Simulation summary

| Compound | Space group | System | Theory | Electronic density of states near the Fermi level (within about 0.4 eV) [states/eV per atom] |
|---|---|---|---|---|
| MoP | Amm2 | neutral Mo interstitial, under +2% of biaxial strain in the (10-10) plane, 32-atom cell | MS2 | 0.452 |
| RuCuAl4 | P4/mmm | zinc at the aluminum position (Zn_{Al}), x_Zn = 12.5% | DFT (LDA) | 0.349 |